{"formula": "Ba₂Sb₂Se₅", "sg": "P2₁/c, no. 14", "xc": "GGA-PBEsol", "hole effective mass (harmonic mean over directions) [m0]": 0.504, "Hill-averaged shear modulus GH [GPa]": 12.48, "E_VRH [GPa]": 31.47, "VRH Poisson's ratio": 0.261, "polycrystalline longitudinal sound velocity [km s⁻¹]": 2.663}
{"formula": "CuAgGa₄As₂Te₄", "sg": "C222, no. 21", "xc": "r²SCAN", "remark": "doubtful: the gap is so narrow that the bands may be inverted", "hole effective mass (harmonic mean over directions) [m0]": 0.082}